Calculated properties

- (101) face of α-cristobalite (SiO2) bearing 4.9 single silanols (≡Si–OH) per square nanometre, reaction La-O-H* + TiCl4 → La-O-TiCl3* + HCl (next cycle's ligand exchange; following O-H* + LaCp3 → O-La(C5H5)2* + CpH and then O-La(C5H5)2* + H2O → O-La(C5H5)(OH)* + CpH and then O-La(C5H5)(OH)* + H2O → O-La(OH)2* + CpH; the grafted La is bonded to two O and two OH of the surface), A_cell = 1.63 nm²: r²SCAN+rVV10 (remark: the starting surface has a lower form) ZPE correction to the activation energy relative to the adsorbed state -0.13 eV, ZPE contribution to the barrier height measured from the separated reactants -0.07 eV, ΔZPE_ads (pre-reaction state) 0.07 eV, ZPE contribution to ΔE_rxn (separated products relative to separated reactants) -0.07 eV
- Ge(111) saturated with one H on every outermost Ge atom, reaction Ge-H* + Si2Cl6 → Ge-Si(SiCl3)Cl2* + HCl (ligand exchange on a hydrogen-ended surface; SiCl3 = trichlorosilyl), in-plane supercell area 1.25 nm²: r²SCAN+rVV10 ZPE correction to the activation barrier, relative to the adsorbed state -0.08 eV, zero-point vibrational energy (ZPVE) correction to the TS energy, relative to the separated reactants -0.07 eV, zero-point vibrational contribution to ΔE_ads in the pre-reaction state 0.01 eV, ZPE(separated products) − ZPE(separated reactants) -0.04 eV
- Si(111), with one F on each top Si atom, etch step (*Si)SiF3 + Br(g) → *Si• + SiBrF3(g) (Br• breaking the last Si-Si back bond; once the site has reacted with 2 F2), 1.15 nm² cell: r²SCAN+rVV10 (remark: an adsorbed atom starts beneath the surface) ZPE correction to the activation energy from the adsorbed state -0.02 eV